PtF adsorbed on Si-terminated PtSi(011) (axes b < a < c); r2SCAN+rVV10//rev-vdW-DF2 (remark: the same calculation in rev-vdW-DF2 missed its lab check; some starts fell apart, so it may be short-lived); ΔE$_{f}$ (vs. Pt(s), HF(g), H$_{2}$(g)) 0.22 eV